DFT results

[r2SCAN+rVV10] Si0.5Ge0.5(100)-(2×1), with one H on each dimer atom, etch step (*Si)2(*SiH)GeF + HF(g) + H2O(g) → (*Si)2GeF2 + *SiH2 + H2O(g) (HF breaking the Ge-Si dimer bond, with H2O as the proton's relay), at a site where one Ge atom starts bonded to F at 1.76, Si at 2.40, Si at 2.41, Si at 2.45 Å, 1.22 nm² cell (remark: one random arrangement of the alloy): r(Ge-F) at the TS, bond formed = 1.89 Å, r(O-H) at the TS, bond formed = 1.10 Å, r(Si-H) at the TS, bond formed = 2.21 Å, r(F-H) at the TS, bond broken = 1.27 Å, r(O-H) at the TS, bond broken = 1.02 Å, r(Ge-Si) at the TS, bond broken = 3.24 Å
[r2SCAN+rVV10] H-terminated Ge(110) (one H per surface Ge atom), etch step (*Ge)(*GeH)2GeH + HF(g) → (*Ge)(*GeH)2GeF + H2(g) (HF replacing H), periodic slab with a lateral area of 1.36 nm²: Ge-F distance at the transition state (a bond that the reaction forms) = 2.24 Å, H-H distance at the transition state (a bond that the reaction forms) = 0.94 Å, scissile F–H bond length in the transition structure = 1.24 Å, scissile Ge–H bond length in the transition structure = 1.88 Å, lower bound on the wavenumber of the unstable (imaginary) mode at the TS = 1042 cm⁻¹